TaGa3 (space group I4/mmm, #139) was studied in linear response in r2SCAN, where its electron-phonon coupling λ equals 0.15.
Nb2Se (space group P4/nmm, #129) was studied in linear response in PBEsol, where its electron-phonon coupling λ equals 0.67.
Within linear response in PBEsol, PaAs (space group Fm-3m, #225) is found to have an electron-phonon coupling λ of 0.07.
Zr2Ga (space group I4/mcm) was studied in linear response in PBEsol, where its electron-phonon coupling λ equals 0.54.
LiPtGa2 (space group Fm-3m, #225) was studied in linear response in PBEsol, where its electron-phonon coupling λ equals 0.44.
Zn2Al (space group P63/mmc) was studied in linear response in PBEsol, where its electron-phonon coupling λ equals 0.40.
LiSr2PdH6 (space group P4/mmm, #123) was studied in linear response in PBEsol, where its electron-phonon coupling λ equals 0.46.
Within linear response in PBEsol, La3Sc (space group Pm-3m) is found to have an electron-phonon coupling λ of 0.98.
Within linear response in PBEsol, SrPtAs (space group I4_1md, #109) is found to have an electron-phonon coupling λ of 0.45.
Within linear response in PBEsol, TiP-type HfAs (space group P63/mmc) is found to have an electron-phonon coupling λ of 0.21.
SrBeGe (space group P63/mmc) was studied in linear response in PBEsol, where its electron-phonon coupling λ equals 0.26.
Zr2Al3 (space group Fdd2, #43) was studied in linear response in PBEsol, where its electron-phonon coupling λ equals 0.32.